First-principles data

Crystal & Symmetry & System & Method & Remark & Result & measured \\
\hline
tetragonal Cu$_{4}$RuAl$_{5}$ & P4/mmm & - & r2SCAN meta-GGA & - & bulk modulus B 149 GPa & - \\
trigonal beryllium selenide (BeSe) & P$\bar{3}$m1 & - & r2SCAN+rVV10 & - & theoretical band gap 3.41 eV & BeSe (F-43m): band gap = 4.2 eV \\
Cs3H2F & Immm & - & GW (G₀W₀@PBEsol) & - & theoretical minimum direct energy gap 4.982 eV; median optical transition energy 13.30 eV & - \\
trigonal WMo$_{2}$S$_{2}$Te$_{4}$ & P3m1 & - & r2SCAN+D3(BJ) & - & theoretical band gap 0.00 eV & - \\
NiPd3Au3Al & C222 & - & r2SCAN meta-GGA & - & density ρ 13.62 g cm⁻³; average nearest-neighbor distance 2.660 Å; lattice parameter along the a axis 5.760 Å; b-axis lattice constant 14.67 Å; lattice parameter c 5.747 Å & - \\
Fe7Co2Al3 & Cm & - & PET-OMat-S (machine-learned potential) & without LO-TO splitting & highest phonon wavenumber at q = 0 (without LO–TO splitting) 365 cm-1 & - \\
hexagonal InSnCu$_{2}$ & P$\bar{6}$m2 & - & BEEF-vdW & doubtful: it includes the strain energy of another functional's geometry & relative energy vs. the P$\bar{3}$m1 ordering with 50% heteroatomic pairs -4.322 meV atom⁻¹ & - \\
tetragonal MnPdGa$_{2}$ & P4/mmm & - & MS2 & not the ground state & theoretical band gap 0.00 eV & - \\
tetragonal ZnMoF$_{6}$ & I4/mmm & - & r2SCAN meta-GGA & - & D(E) averaged from about 0.4 eV below to about 0.4 eV above E$_{F}$ 0.515 states/eV per atom; spin polarization near E$_{F}$ 100 %; maximum atom-resolved spin moment 1.754 μB & - \\
monoclinic SbGa$_{3}$Se$_{6}$ & P2$_{1}$/m & - & N12-SX & - & theoretical band gap 1.44 eV & - \\
tetragonal Ce$_{2}$Pt$_{4}$ZnSn$_{3}$ & P$\bar{4}$m2 & -0.75% biaxial strain in the (110) plane & SOGGA11 & - & net magnetization 0.15 μB/atom & - \\
orthorhombic Ag$_{6}$O$_{2}$ClBr & Cmmm & - & r2SCAN meta-GGA & doubtful & E$_{form}$ -0.27 eV/atom & - \\